Computed values

Calculations on the reaction OH(surface) + 1/2 Br2(g) → Br(surface) + 1/2 O2(g) + 1/2 H2(g) on hydroxylated monoclinic ZrO2(001), with 7.5 bridging OH per nm², after replacing 7.5 OH per nm² by Br (1.07 nm² cell) with rev-vdW-DF2//r2SCAN+rVV10 (remark: not checked against measurements) yield a mean differential reaction energy over the range from zero to this coverage of 2.11 eV.

With rev-vdW-DF2//r2SCAN+rVV10, we obtain for the reaction O(surface) + 2 HCl(g) → 2 Cl(surface) + H2O(g) on originally adsorbate-free amorphous Al$_{2}$O$_{3}$ following oxygen-to-chlorine exchange (5.4 O removed per nm², 2 Cl added per O removed) (1.11 nm² supercell) (remark: not checked against measurements; a rebuilt layer, which a real surface needn't reach; one patch of a glass that a learned potential made) a mean reaction energy between 2.7 nm⁻² and this coverage of -0.22 eV.

Calculations on the reaction 1/2 N2(g) → N(surface) on initially bare Ge(100), with buckled dimers (p(2×2)), after adsorbing 6.3 N per nm² (1.28 nm² cell) with rev-vdW-DF2//r2SCAN+rVV10 (remark: r2SCAN+rVV10 missed its lab check on metals; a rebuilt layer, which a real surface needn't reach) yield a mean differential reaction energy over the range from zero to this coverage of 0.20 eV and a mean reaction energy between 3.1 nm⁻² and this coverage of 0.26 eV.

With HSE06//r2SCAN+rVV10, we obtain for the reaction O(surface) + 2 HF(g) → 2 F(surface) + H2O(g) on SiO$_{2}$(101) (α-cristobalite, starting termination 4.9 F/nm², then O → 2 F at 1.8 sites/nm²) (1.63 nm² supercell) (remark: not checked against measurements) a mean differential reaction energy over the range from zero to this coverage of -0.71 eV and a mean reaction energy between 1.2 nm⁻² and this coverage of -0.74 eV.

With r2SCAN+rVV10, we obtain for the reaction 1/2 S2(g) → S(surface) on S-adsorbed Nb(110) (θ = 9.8 S/nm², initially adsorbate-free surface) (0.92 nm² supercell) (remark: this method missed its lab check; a rebuilt layer, which a real surface needn't reach) a mean differential reaction energy over the range from zero to this coverage of -3.74 eV and a mean reaction energy between 6.5 nm⁻² and this coverage of -2.98 eV.

Calculations on the reaction 1/2 H2(g) → H(surface) on initially bare GaN(10-10), after adsorbing 6.1 H per nm² (0.99 nm² cell) with RPA@PBEsol//r2SCAN+rVV10 (remark: not checked against measurements) yield a mean differential reaction energy over the range from zero to this coverage of -0.89 eV.

With r2SCAN+rVV10, we obtain for the reaction F(g) → F(surface) on initially bare Rh(111), after adsorbing 1.3 F per nm² (0.75 nm² cell) (remark: this method missed its lab check; its electronic state is in doubt; r2SCAN+rVV10's magnetism here may be an artefact) a mean differential reaction energy over the range from zero to this coverage of -3.72 eV.

With RPBE//r2SCAN+rVV10, we obtain for the reaction 1/2 I2(g) → I(surface) on initially bare ZrN(100), after adsorbing 1.2 I per nm² (0.84 nm² cell) (remark: not checked against measurements) a mean differential reaction energy over the range from zero to this coverage of -2.15 eV.